DFT results

## dicobalt nitride (Co₂N) in Pbcn, orthorhombic
DFT (r2SCAN) results
remark: doubtful
ΔH_f: 0.16 eV per atom

## Y4SiPTe2 in Imma
PET-OMAD-S (machine-learned potential) results
remark: without LO-TO splitting
highest optical phonon frequency at Γ: 311 cm⁻¹